Crystal & Space group & Method & Result \\
\hline
monoclinic ZrPtS$_{4}$ (zirconium platinum sulfide) & C2/m & LDA & theoretical minimum direct band gap 0.580 eV \\
tetragonal Pb$_{3}$ZrPtS$_{7}$ (lead zirconium platinum sulfide) & I4mm & r2SCAN & average DOS within approximately ±0.4 eV of the Fermi level 0.243 states/eV per atom \\